crystal  symmetry  system  functional  remark  result
L12 CrPt3  -  substitutional Sn on the Pt site, 1 in every 24 substituted  DFT (r2SCAN)  -  density of states within about 0.4 eV of the Fermi level 0.955 states/eV per atom; spin polarisation near the Fermi level 58.04 %; largest spin moment on one atom 3.221 μB
AuSb2F12  P-1  -  DFT (r2SCAN)  doubtful: a missing or small moment may come from starting with too little spin, or none  density of states within about 0.4 eV of the Fermi level 0.181 states/eV per atom